Computed values

- reaction Ir(cod)(Cp)* → Ir(cyclo[CCHCHCHCH])(cod)* + H* on Ir(111) precovered with 1.2 (Cp) per nm², 1.61 nm² cell, cod: 1,5-cyclooctadiene: harmonic transition-state theory on optB88-vdW//rev-vdW-DF2 (remark: the same calculation in rev-vdW-DF2 missed its lab check on clean surfaces' barriers; may be too fast, as any rise to the separated fragments isn't counted) log10 of the forward rate constant in s⁻¹ (200 °C) 10.1, log10 of the forward rate constant in s⁻¹ (300 °C) 10.5, log10 of the forward rate constant in s⁻¹ (400 °C) 10.8
- the reaction (CH3)2NNH2* → CH3N(CH2)NH2* + H* on Ru(0001) precovered with 5.9 CH3 per nm², 1.02 nm² cell: harmonic transition-state theory on RPBE//rev-vdW-DF2 (remark: may be too fast, as any rise to the separated fragments isn't counted; the reactant is unbound in this method, so this means little) log10 of the forward rate constant in s⁻¹ (200 °C) 1.7, log10 of the forward rate constant in s⁻¹ (300 °C) 3.5, log10 of the forward rate constant in s⁻¹ (400 °C) 4.7
- bond scission of adsorbed HCOO that gives CO$_{2}$* and H* on rhodium (100): harmonic transition-state theory on r²SCAN+rVV10//rev-vdW-DF2 (remark: the same calculation in rev-vdW-DF2 missed its lab check on barriers) log10 of the forward rate constant in s⁻¹ (200 °C) 8.9, log10 of the forward rate constant in s⁻¹ (300 °C) 9.5, log10 of the forward rate constant in s⁻¹ (400 °C) 9.9, log10 of the backward rate constant in s⁻¹ (300 °C, per site at unit coverages) 7.1
- reaction Mo(PhEt)2* + O* → Mo(cyclo[C(CHCH3)CHCHCHCHCH])(PhEt)* + OH* on Mo(111), PhEt: ethylbenzene: harmonic transition-state theory on optB88-vdW//rev-vdW-DF2 (remark: the same calculation in rev-vdW-DF2 missed its lab check on barriers; an adsorbate's ring lies on the surface, and has nearly left its metal) log10 of the forward rate constant in s⁻¹ (200 °C, per site at unit coverages) 5.2, log10 of the forward rate constant in s⁻¹ (300 °C, per site at unit coverages) 6.3, log10 of the forward rate constant in s⁻¹ (400 °C, per site at unit coverages) 7.2